First-principles data

orthorhombic Ti5Mo3 (space group Cmmm, #65)
functional: PBEsol
remark: without LO-TO splitting
top zone-centre optical mode: 286 cm-1

orthorhombic ZnAlNO (space group Pmc21, #26)
functional: r²SCAN
E_form: -1.69 eV per atom

triclinic Zn2PbSiSbP3 (space group P1, #1)
functional: HSE06
theoretical E_gap: 0.51 eV

WVC2 (space group P31m)
functional: PET-OMat-S (machine-learned potential)
lowest zone-center optical phonon frequency (negative if imaginary): 139.7 cm-1

trigonal PtTiNb2S8 (space group P3m1, #156), (0001) biaxial strain, ε = +1.2%
functional: rVV10
remark: without LO-TO splitting
top zone-centre optical mode: 365 cm-1

BaPd2Al3 (space group P6/mmm)
functional: HSE06
theoretical E_gap: 0.00 eV

Zr2PdSb3 (space group P-4m2)
functional: PET-OMat-S (machine-learned potential)
average volume per atom: 22.7 Å^3/atom

tetragonal CaSnN2 (space group I-42d, #122)
functional: PBEsol
effective mass of electrons: 0.24 m0

orthorhombic WMo2 (space group Cmme, #67)
functional: r²SCAN
electron-phonon coupling strength λ: 0.366
electron mean free path λ (300 K): 13.45 nm

tetragonal ordered In0.2Ga0.8Bi (space group I-4m2, #119)
functional: r²SCAN
average volume per atom: 33.3 Å^3/atom

trigonal Nb2SnS2Se4 (space group P3m1, #156)
functional: rev-vdW-DF2
D(E) averaged from about 0.2 eV below to about 0.2 eV above E_F: 0.520 states/eV per atom

SrCuP (space group P63/mmc)
functional: PET-MAD-S 1.6 (machine-learned potential)
remark: without LO-TO splitting
top zone-centre optical mode: 248 cm-1

cubic MgNiPtZn (space group F-43m, #216), lattice parameters set to MgIrPtZn values
functional: LDA
theoretical E_gap: 0.00 eV

trigonal CaMg2P2 (space group P-3m1, #164)
functional: MVS
hole effective mass (harmonic mean over directions): 0.398 m0

rhombohedral silver thioaluminate (AgAlS2) (space group R-3m, #166)
functional: RPA@r2SCAN
E_form: -0.98 eV per atom

triclinic CsRb3H4Se4 (space group P1, #1), uniaxial [100] strain of -3%, laterally clamped
functional: PBEsol
lowest zone-center optical phonon frequency (negative if imaginary): 21.59 cm-1
one-third of the trace of the high-frequency dielectric tensor: 3.266
mean long-wavelength refractive index: 1.807

orthorhombic NbRuIrMo (space group Pmmm, #47), lattice parameters set to NbRuIrCo values
functional: HSE06
theoretical E_gap: 0.00 eV

monoclinic NaAgO2 (space group C2/c, #15)
functional: r2SCAN+D4
remark: doubtful
effective mass of electrons: 1.40 m0

MgCdZn4Se2Te4 (space group C222)
functional: PET-OMAD-S (machine-learned potential)
E_form: -0.52 eV per atom

Au (space group R-3m)
functional: RPA@r2SCAN
E − E_fcc: 14.78 meV/atom

stannite-type Cu2ZnGeTe4, +0.75% uniaxial deformation along [100]
functional: HSE06
average volume per atom: 27.5 Å^3/atom

BaSr2Ga3Sn3H3 (space group R3)
functional: MACE-MPA-0 (machine-learned potential)
single-crystal elastic constant C44: 28.85 GPa
Hill-averaged Poisson ratio: 0.223
aggregate compressional wave velocity V_P: 3.679 km/s
v_t (polycrystal): 2.197 km/s
Debye temperature derived from elastic moduli: 255.5 K

CuAl2Se3I (space group Cm), at 4 GPa
functional: PBEsol
remark: doubtful
static dielectric constant: 9.0

yttrium hypocarbide electride, (0001) biaxial strain, ε = +1.6%
functional: BEEF-vdW
lowest zone-center optical phonon frequency (negative if imaginary): 123.8 cm-1

tetragonal beryllium dicarbide (BeC2) (space group P42/mnm, #136)
functional: DD-PBE0
theoretical minimum direct band gap: 3.030 eV

rhombohedral ordered BaS0.5Se0.5 (space group R3m, #160)
functional: r²SCAN
lowest zone-center optical phonon frequency (negative if imaginary): 66.74 cm-1
orientation-averaged phonon thermal conductivity at room temperature: 3.266 W/(m K)
κ_L perpendicular to c at room temperature: 3.347 W/(m K)
c-axis component of the lattice thermal conductivity tensor at room temperature: 3.104 W/(m K)
lattice thermal conductivity (κ_xx + κ_yy + κ_zz)/3 at room temperature with one isotope per element: 3.293 W/(m K)

tetragonal BeCdO2 (space group I-42d, #122), 12 GPa
functional: HSE06
theoretical E_gap: 3.11 eV

tetragonal BaMnGa2Ge (space group P4/mmm, #123)
functional: AM05
average volume per atom: 20.3 Å^3/atom

tetragonal NbVAu2 (space group P4/mmm, #123)
functional: r²SCAN
unit-cell parameter a: 3.950 Å
cell parameter along the c axis: 4.182 Å
crystallographic density D_x: 13.69 g/cm³
average nearest-neighbor distance: 2.793 Å
shortest V–X distance (X in the first shell): 2.793 Å
maximum first-shell V–neighbour separation r_max: 2.876 Å

monoclinic La4NiPt3Si4 (space group C2, #5), 0.5 GPa
functional: r²SCAN
remark: without LO-TO splitting
top zone-centre optical mode: 328 cm-1

trigonal TiMo2Se6 (space group P3m1, #156)
functional: GFN1-xTB (tight binding)
remark: doubtful: it relaxed to a cell whose proportions differ from the given one's by over 8%
average volume per atom: 19.8 Å^3/atom

cubic ScRhCuZn (space group F-43m, #216)
functional: HSE06
lowest zone-center optical phonon frequency (negative if imaginary): 117.4 cm-1